Simulation summary

perovskite MnO3V was studied in DFT-r2SCAN (remark: the magnetic order is undecided), where its largest atomic moment equals 4.01 μB, its magnetisation equals 1.43 T, its size of the spin polarisation at Fermi level equals 100 % and its lead of parallel spins over the best other order equals 3 meV per magnetic atom.

Within DFT-PBE, ClKO4 in #180 is found to have a net moment of 0.00 μB/atom.

Within DFT-PBE, vacancy-ordered double perovskite Cl6MnRb2 in #225 is found to have an energy of formation of -1.48 eV/atom.

Within DFT-r2SCAN, LaNb2Ga4 in I4/mmm (no spin) is found to have a density of 7.57 g/cm³, a cohesive energy of 4.50 eV/atom and a states at Fermi level of 0.57 per eV per atom.